First-principles data

According to PBEsol on HSE06 geometries, the Ti(Hf)-Hᵢ associate in ferroelectric orthorhombic HfO₂ (charge -2, spin 1/2, about C1 symmetry, nucleus: Hf with 7 O at 2.02 to 2.30 Å, 3.72 Å from the atom with the most spin) (remark: hardly checked against measurements for such a metal; the electron may be partly the host's own; the isotropic part lacks core polarization) has an isotropic component of the ¹⁷⁷Hf hyperfine tensor of 5.41 MHz and a dipolar ¹⁷⁷Hf hyperfine coupling constant T (A∥ = a_iso + 2T) of 0.19 MHz.